Simulation summary

Formula & Case & Method & Remark & Energy of the +3/+2 transition level relative to the valence-band edge of InAs [eV] & Energy of the +1/0 transition level relative to the valence-band edge of InAs [eV] & Energy of the +1/-1 transition level relative to the valence-band edge of InAs [eV] & Energy of the 0/-1 transition level relative to the valence-band edge of InAs [eV] \\
\hline
In vacancy near the interface of HfO2 on an In-terminated InAs(001) surface & 1.0 Å into the InAs from interface 2, the lower cation-terminated (001) face of InAs against HfO2, at a site bonded to 2 As + 2 O & HISS & one site in one model; one charge is only metastable; the defect moves or rebonds away from this site; the same calculation in HSE06 missed its lab check & 0.72 & 1.16 & 1.03 & 0.90 \\